Crystal	Space group	Case	Functional	a [Å]	c lattice constant [Å]	Crystallographic density Dx [g/cc]	Average nearest-neighbor distance [Å]	Distance from platinum to the closest atom in its first coordination shell [Å]	Maximum first-shell bond length around platinum [Å]
Sn2In3PtSr3	P-62m	+1% uniaxial strain along [0001]	r2SCAN	7.798	4.777	6.864	3.062	2.984	3.149